We ran HSE06 on Ca on Hf's site next to interstitial H in monoclinic HfO2 (P21/c) (net spin 1 μB at charge 0 and 0 μB at charge -1) (remark: one charge is never the lowest (negative U); such values missed their lab check) and found that its effective phonon energy ħΩ in charge state 0, along the 0/-1 configuration coordinate is 28 meV, its Franck–Condon shift dFC in charge state -1, from the geometry of charge state 0 is 1.55 eV, its SHR in charge state -1, from the geometry of charge state 0 is 46, its effective phonon energy ħΩ in charge state -1, along the 0/-1 configuration coordinate is 30 meV and its spectral width of the emission at T = 0 K (e⁻ capture, initial q = 0) is 0.62 eV.
We ran HSE06 on a Cu_In center in zinc-blende InP (F-43m) (net spin 2 μB at charge 0 and 1 μB at charge -1) (remark: such values missed their lab check) and found that its effective phonon energy ħΩ in charge state 0, along the 0/-1 configuration coordinate is 12 meV, its Franck–Condon shift dFC in charge state -1, from the geometry of charge state 0 is 0.10 eV, its SHR in charge state -1, from the geometry of charge state 0 is 6.7, its effective phonon energy ħΩ in charge state -1, along the 0/-1 configuration coordinate is 13 meV and its spectral width of the emission at T = 0 K (e⁻ capture, initial q = 0) is 0.11 eV.
We ran DD-r²SCAN on a Br_O center in beta-Ga2O3 (C2/m) (on the O site with 3 Ga neighbours at a mean 1.91 Å, net spin 1 μB at charge +2 and 0 μB at charge +1) (remark: one charge is never the lowest (negative U); such values missed their lab check) and found that its effective phonon energy ħΩ in charge state +2, along the +2/+1 configuration coordinate is 28 meV, its Franck–Condon shift dFC in charge state +1, from the geometry of charge state +2 is 1.46 eV, its SHR in charge state +1, from the geometry of charge state +2 is 38, its effective phonon energy ħΩ in charge state +1, along the +2/+1 configuration coordinate is 33 meV and its spectral width of the emission at T = 0 K (e⁻ capture, initial q = +2) is 0.57 eV.
When Cd on Ga's site next to Cd on Ga's site in wurtzite GaN (P63mc) (net spin 2 μB at charge 0 and 1 μB at charge -1) is calculated with HSE06 (remark: such values missed their lab check), the effective phonon energy ħΩ in charge state 0, along the 0/-1 configuration coordinate is 28 meV, the Franck–Condon shift dFC in charge state -1, from the geometry of charge state 0 is 0.33 eV, the SHR in charge state -1, from the geometry of charge state 0 is 6.7, the effective phonon energy ħΩ in charge state -1, along the 0/-1 configuration coordinate is 36 meV and the spectral width of the emission at T = 0 K (e⁻ capture, initial q = 0) is 0.34 eV.
We ran r2SCAN on the Zn_Si-F_i associate in diamond cubic Si (Fd-3m) (net spin 2 μB at charge +1 and 1 μB at charge 0) (remark: the spin is unsure; one charge would lose its carrier to a band; such values missed their lab check) and found that its effective phonon energy ħΩ in charge state +1, along the +1/0 configuration coordinate is 11 meV, its Franck–Condon shift dFC in charge state 0, from the geometry of charge state +1 is 0.08 eV, its SHR in charge state 0, from the geometry of charge state +1 is 6.1 and its effective phonon energy ħΩ in charge state 0, along the +1/0 configuration coordinate is 14 meV.
When a Sr_La center in rhombohedral LaAlO3 (net spin 1 μB at charge 0 and 0 μB at charge -1) is calculated with DD-r²SCAN (remark: such values missed their lab check), the effective phonon energy ħΩ in charge state 0, along the 0/-1 configuration coordinate is 28 meV, the Franck–Condon shift dFC in charge state -1, from the geometry of charge state 0 is 1.16 eV, the SHR in charge state -1, from the geometry of charge state 0 is 30, the effective phonon energy ħΩ in charge state -1, along the 0/-1 configuration coordinate is 32 meV and the spectral width of the emission at T = 0 K (e⁻ capture, initial q = 0) is 0.55 eV.
We ran DD-r²SCAN on Sn on Ga's site next to a vacancy of Ga in zinc-blende GaAs (F-43m) (net spin 1 μB at charge -1 and 0 μB at charge -2) (remark: such values missed their lab check) and found that its effective phonon energy ħΩ in charge state -1, along the -1/-2 configuration coordinate is 11 meV, its Franck–Condon shift dFC in charge state -2, from the geometry of charge state -1 is 0.22 eV, its SHR in charge state -2, from the geometry of charge state -1 is 15, its effective phonon energy ħΩ in charge state -2, along the -1/-2 configuration coordinate is 14 meV and its spectral width of the emission at T = 0 K (e⁻ capture, initial q = -1) is 0.15 eV.